zinc blende Al0.67Sc0.33N with C on 2.08% of the anion sites and O on 2.08% of the anion sites, stress-free, Al32Sc16CN46O SQS supercell, one configuration by r²SCAN+rVV10 (remark: not checked against measurements) → energy referenced to the wurtzite polymorph 111.4 meV per formula unit
Sc2O3 (bixbyite), (111) surface, no adsorbates, reaction Sc(Me2amd)* + H(Me2amd)(g) → Sc(Me2amd)2* + H* (on O) (Me2amd = N,N'-dimethylacetamidinate) at a top Sc atom (originally bonded to 5 O), in-plane supercell area: 1.67 nm2 by RPBE//r²SCAN+rVV10 (remark: not checked against measurements; a state may be metastable) → ΔE_rxn for the ligand-uptake step 1.10 eV
the reaction O2* → 2 O* on Rh(211) precovered with 1.7 (EtCp) per nm², 1.78 nm² cell by rev-vdW-DF2 (remark: this method missed its lab check on clean surfaces' barriers; the clean surface's value is doubtful; the clean surface's cell may differ in width) → transition-state destabilization relative to the clean surface, both energies referenced to the gas (positive = less stable) -0.20 eV
hydroxylated monoclinic HfO2(-111), with 2.3 terminal OH and 2.3 bridging OH per nm², Cl atom (bonded to Si, and to Hf of the surface; Cl-Si 2.30 Å, Cl-surface Hf 2.69 Å) of intact adsorbed SiMeCl3, coverage 0.76 per nm² by r²SCAN+rVV10 (remark: at best metastable, as a reacted form is lower) → height z (z = 0 at the top heavy atom of the adsorbate-free surface) 0.8 Å
polar Pca2₁ phase of ZrO2 with 6.25 cat.% Sr and 12.5 cat.% Ta, unstressed, one Zr26Ta4Sr2O64 SQS, +P to −P along the lowest unconstrained path located, 32 f.u. switched by HSE06 on r²SCAN+rVV10 geometries → calculated VBM–CBM gap (at the transition state) 5.18 eV
dissociation of aqueous [TiF(H2O)5]²⁺ into [TiF(OH)(H2O)4]⁺ and H⁺ by PBE0-D3(BJ)/SMD//B3LYP-D4 with 12 explicit outer waters (remark: the same calculation in ωB97M-V/SMD missed its lab check; the method's mean absolute error on like measurements is 2.2 log units) → acidity constant pK_a at 25 °C 2.5
anatase TiO2 (space group I41/amd), Al on Ti's site next to F on O's site, charge +1, spin 1/2, about C1 symmetry, nucleus: Ti with 6 O at 1.88 to 2.28 Å, 2.28 Å from the atom with the most spin by HSE (remark: a lower, rearranged state exists) → net p-electron spin within the atom's projector augmented-wave sphere -0.002 electrons, integrated d spin density inside the atomic PAW sphere -0.009 electrons
the gas-phase reaction CH3CH2NCH2 → CH2NCH2 + CH3 by a collision-limit estimate on r²SCAN-D4//PBE0-D3(BJ) with Lindemann falloff (remark: not checked against measurements) → log₁₀ k_ub (s⁻¹), upper bound at T = 300 °C and p(N2) = 100 Pa -7.6
SrZrO3 perovskite (2 Ga_Zr + 1 O vacancy per 8 f.u.), energetically lowest arrangement found, zero-stress geometry, Amm2 (No. 38) by HSE06 on r²SCAN+rVV10 geometries (remark: not checked against measurements) → calculated VBM–CBM gap 4.69 eV
a-In-Zn-O (cation ratio In:Zn = 1:5), O atom (bonded to 4 Zn; 3.90 Å from the defect) at interstitial H (charge +1; as a hydroxyl; nearest metals Zn at 2.3 Å, Zn at 2.4 Å, Zn at 2.5 Å, Zn at 2.5 Å and Zn at 2.8 Å) by r²SCAN (remark: not checked against measurements; a learned potential made the glass; without the cell's charged background, about 0.2 eV higher per unit of positive charge; with the core hole its sign may differ) → initial-state chemical shift of the O 1s binding energy from its mean in the defect-free film 0.02 eV, initial-state oxygen 1s core-electron binding energy minus that of the same atom without the defect 0.08 eV
IrO2 (space group P42/mnm), Mg migration by the interstitial mechanism by optB86b-vdW on r²SCAN geometries (remark: not checked against measurements; a structure wasn't relaxed in its final electronic state; too small to resolve in some methods) → E_m along [001] 0.05 eV, migration energy for three-dimensional diffusion 2.02 eV
Zn3 cluster on Ag(111), most favorable lying-down configuration by r²SCAN+rVV10 → d_min(Zn-Zn) in the cluster 2.60 Å, shortest distance to a surface Ag atom 2.66 Å, cluster charge by Bader (QTAIM) partitioning 0.40 e, Σm_Hirshfeld over the cluster atoms (spin only) 0.0 Bohr magnetons, cluster–substrate binding energy excluding the relaxation of the detached cluster (positive = bound) 3.40 eV
amorphous ZrF4, reaction ZrI2* + F* + SiI4(g) → ZrI3* + SiFI3(g) at a top Zr atom (originally bonded to 6 F), in-plane supercell area: 1.39 nm2 by RPBE//r²SCAN+rVV10 (remark: not checked against measurements; one site of one small amorphous model) → ΔE_rxn for the ligand-uptake step 1.68 eV
GaN(0001) with 0.75 ML Cl (three per four top-layer Ga atoms), one impact of a neutral 35 eV Ar atom, perpendicular impact 0.1 Å from the topmost atom (Cl), trajectory 0.13 Å from Cl at +2.1 Å relative to the top and 0.40 Å from Ga at the top, substrate T = 0 K by r²SCAN+rVV10 on r²SCAN geometries (remark: not checked against measurements; one trajectory, not a mean; too near zero to tell its sign) → net impact-induced energy change after slab relaxation, counting departed species at rest and taking the unimpacted slab plus free projectile as zero 0.00 eV
reaction Co(tmeda)Cl2(g) + 3 SiH3CH3(g) → CoSi2(s) + tmeda(g) + SiCl2(g) + 3/2 C2H2(g) + 15/2 H2(g), tmeda: tetramethylethylenediamine by r²SCAN+rVV10//rev-vdW-DF2 (remark: this method missed its lab check, putting depositions too far uphill) → reaction energy from total electronic energies 6.53 eV, ΔG at 200 °C with each gas at 1 bar 1.66 eV, ΔG at 300 °C with each gas at 1 bar 0.84 eV, ΔG at 400 °C with each gas at 1 bar 0.00 eV
gallium monoarsenide, P in an interstitial position, defects of charge -1, ignoring scattering from mobile carriers by HSE06 (partly with r²SCAN force constants) + T-matrix and Boltzmann transport (remark: the same calculation in r2SCAN missed its lab check on dopants that give free carriers; the defect's scattering is probably a little low; from a small supercell, whose images affect the defect strongly) → threshold defect concentration (10% decrease in lattice thermal conductivity κ_lat, 300 K) 4.3e+18 cm^-3, threshold defect concentration (50% decrease in lattice thermal conductivity κ_lat, 300 K) 7e+19 cm^-3